Formula & System & Theory & Remark & Passivation reaction energy (negative if exothermic) exchanging atoms with orthorhombic S8 and N2 molecules (Fermi level at mid-gap of GaN) [eV] \\
\hline
N dangling bond backed by three Ga, with the N replaced by S, near the SiO$_2$/polar GaN interfaces & 1.1 Å into the GaN from interface 2, the N face, (000-1), of GaN against SiO2 & HISS & one site in one model; not checked against measurements & -0.97 \\